First-principles data

Formula	Case	Functional	Remark	Lower limit of log10 of the uptake rate on Cu(100) over that on SiOCH (150 °C)	Upper limit of log10 of the uptake rate on Cu(100) over that on SiOCH (150 °C)
bare Cu(100) vs. methylated amorphous SiO₂ standing in for SiOCH, σ(Si-CH₃) = 2.8 nm⁻², σ(OH) = 1.4 nm⁻²	initial uptake of bis(ethylcyclopentadienyl)ruthenium with no inhibitor, gas-phase precursor at a pressure of 10 Pa	transition-state theory on r2SCAN+rVV10 (no better than guessing on published processes)	this method missed its lab check on sticking probabilities; first steps on ideal surfaces, not a film's selectivity; one patch of a glass that a learned potential made; the limits are for a further step that takes 1 s or no time; the slab may have a lower form; this approach missed its lab check on selectivity; uptake on Cu(100) may be too high; uptake on SiOCH may be too high	17.1	22.8